Computed values

crystal; space group; case; functional; remark; work function φ [eV]; observed
TaAl3; I4/mmm, #139; (100)-oriented surface, axes: 3.8 × 3.8 × 8.6 Å; r2SCAN+rVV10//rev-vdW-DF2; not checked against measurements; 4.45; TaAl3 (phase not stated): work function 3 eV (1500 K, approximate)